Calculations on a (010)-oriented monoclinic YbH2O2Cl surface (P21/m, monoclinic) (7.0 Å thick) with PBEsol (remark: doubtful: the average over energy may be far from the value at the Fermi level itself, and can even change the other way) yield a near-Fermi-level density of states (DOS, window half-width ≈ 0.2 eV) of 2.959 states/eV per atom.
With PBEsol, we obtain for triclinic Ag3AuCd2O8 (P-1, triclinic) a me* of 3.14 m0.